Simulation summary

C₂HgN₂ (I-42d), strained +4.5% in shear between [110] and [001] by EV93 → me* 1.52 mₑ
MnFeCo₂Ni (Fmm2) by SevenNet-0 (machine-learned potential) (remark: doubtful: it relaxed to a cell whose proportions differ from the given one's by over 8%) → cell volume per atom 10.8 A^3/atom
Ti₂W₇ (P-3m1) by MACE-MPA-0 (machine-learned potential) → cell volume per atom 16.1 A^3/atom
BaFe₂Sb₄O₁₄ (C2/c) by PBEsol → net magnetic moment μ 0.38 μB per atom
TiRuRhAl (F-43m), (110) plane strained biaxially by +2.4%, remaining dimensions unchanged by MS0 → strain energy 24.35 meV/atom, mean biaxial stress (tension positive) 11.58 GPa
Mg2Sn5S5Se2 (R3m) by HISS → calculated band gap Eg 0.00 eV
ZrTi₂MoZn₂ (Cmmm), uniaxial strain ε = +3% along [001] by HSE06 → calculated band gap Eg 0.00 eV
4H-Ge (P63/mmc), +1.5% shear strain between [11-20] and [1-100] by PBEsol → 589 nm extinction coefficient 1.969, RI at 193 nm 0.797, 193 nm extinction coefficient 2.550; vs expt.: unstrained Ge (Fd-3m): refractive index 4.2 (at 2100 nm)
CsBiS₂ (R3m) by TM → calculated band gap Eg 1.39 eV; vs expt.: CsBiS2 (γ): band gap 1.1 eV
MgY₂Ag (P4mm) by PET-OMAD-S (machine-learned potential) (remark: doubtful: it relaxed to a cell whose proportions differ from the given one's by over 8%) → cell volume per atom 24.6 A^3/atom
Ca2TiSnO6 (Fm-3m), on the lattice of Pb2TiSnO6 by PBEsol (remark: doubtful) → me* 2.28 mₑ
CoPt₆Al (P4/mmm) by PET-OMat-S (machine-learned potential) → enthalpy of formation -0.36 eV per atom
copper aluminum diselenide (CuAlSe₂) (Pmm2) by r²SCAN → relative energy vs. I-42d ordering 12.89 meV/atom
SiCl₃ (R-3) by r2SCAN+D3(BJ) → calculated direct band gap 5.722 eV
MnCo₂Si (Fm-3m), constrained to the MnRh₂Si lattice by PBEsol → single-crystal elastic constant C12 56.39 GPa, single-crystal elastic constant C44 71.47 GPa, maximum local spin moment 3.164 μ_B, Hill-averaged Poisson ratio 0.220, polycrystalline longitudinal elastic wave velocity vl 5.094 km/s, S-wave velocity of the polycrystalline material 3.052 km/s; vs expt.: unstrained MnCo2Si (L21, Fm-3m): ordered moment 3.6 μB (for Mn)
MnCu₁₄Sn (P4/mmm) by PBEsol → net magnetic moment μ 0.26 μB per atom
ordered In₀.₂₅Al₀.₅Ga₀.₂₅Sb₀.₇₅As₀.₂₅ (Pm), (001) plane strained biaxially by +1% by PBEsol → strain energy 1.779 meV/atom, mean biaxial stress (tension positive) 1.003 GPa
thallium fluoride (TlF) (Fm-3m) by PBEsol → directionally averaged hole effective mass (harmonic mean) 0.436 mₑ
n-butane (C₄H₁₀), 1 GPa by SCC-DFTB+LJ (tight binding) (remark: doubtful) → directionally averaged hole effective mass (harmonic mean) 4.443 mₑ
Co₈NiPd (P3m1) by PET-OMat-S (machine-learned potential) → GH 89.01 GPa, Young's modulus (Voigt–Reuss–Hill average) 226.3 GPa, single-crystal elastic constant C11 300.2 GPa, single-crystal elastic constant C12 116.6 GPa, single-crystal elastic constant C13 82.27 GPa, single-crystal elastic constant C33 319.7 GPa
InCu₇O₄ (C2/m) by rSCAN (remark: doubtful: it includes the strain energy of another functional's geometry) → enthalpy of formation -0.51 eV per atom
BiAs₇S₁₂ (Pm), (010) plane strained biaxially by +1.6%, remaining dimensions unchanged by HSE06+D3(BJ) → calculated band gap Eg 1.59 eV
BaNiF6 (R-3m) by LDA → enthalpy of formation -2.81 eV per atom
MnIn₂ (P4/mmm) by LDA → net magnetic moment μ 0.86 μB per atom